DFT results

PET-OMat-S (machine-learned potential) run on FeTi2Hf [P4/mmm] (remark: without LO-TO splitting) finished: highest-frequency Γ mode without LO–TO splitting = 284 cm^-1
PET-OMat-S (machine-learned potential) run on Zr2Hf2C3N [R-3m] (remark: without LO-TO splitting) finished: highest-frequency Γ mode without LO–TO splitting = 670 cm^-1
SevenNet-l3i5 (machine-learned potential) run on cadmium germanium nitride [R3m] (remark: without LO-TO splitting) finished: highest-frequency Γ mode without LO–TO splitting = 746 cm^-1
GGA-PBE run on Sn2CuAu [P-3m1] (remark: without LO-TO splitting) finished: highest-frequency Γ mode without LO–TO splitting = 200 cm^-1
EAM (force field) run on Ni3Al4 [C2/m] (remark: without LO-TO splitting) finished: highest-frequency Γ mode without LO–TO splitting = 374 cm^-1
MACE-MPA-0 (machine-learned potential) run on ordered AlP0.2As0.8 [R3m] (remark: without LO-TO splitting) finished: highest-frequency Γ mode without LO–TO splitting = 408 cm^-1
SevenNet-l3i5 (machine-learned potential) run on Pb2ZrTiO6 [Amm2] (remark: without LO-TO splitting) finished: highest-frequency Γ mode without LO–TO splitting = 776 cm^-1
PET-OMat-S+D3(BJ) (machine-learned potential) run on In2Sb2S3Te3 [Cm] (remark: without LO-TO splitting) finished: highest-frequency Γ mode without LO–TO splitting = 276 cm^-1